{"formula": "W2Mn3Si", "sg": "P63/mmc", "xc": "r²SCAN", "largest atomic moment [μB]": 1.90, "magnetisation [T]": 0.00, "size of the spin polarisation at Fermi level [%]": 0.00, "lead of parallel spins over the best other order [meV per magnetic atom]": -23}
{"formula": "Ni1 Pr3 Te1", "sg": "Cmcm", "xc": "r²SCAN", "remark": "4f moments left out; the magnetic order is undecided", "largest atomic moment [μB]": 0.06, "magnetisation [T]": 0.03, "size of the spin polarisation at Fermi level [%]": 35}
{"formula": "As1 Np2 Rh3", "sg": "R-3m", "xc": "r²SCAN", "largest atomic moment [μB]": 3.50, "magnetisation [T]": 0.00, "size of the spin polarisation at Fermi level [%]": 0.00, "lead of parallel spins over the best other order [meV per magnetic atom]": -13}
{"formula": "Ta6Co16Si7", "sg": "Fm-3m", "xc": "r²SCAN", "remark": "the magnetic order is undecided", "largest atomic moment [μB]": 1.11, "magnetisation [T]": 0.00, "size of the spin polarisation at Fermi level [%]": 0.00, "lead of parallel spins over the best other order [meV per magnetic atom]": -9}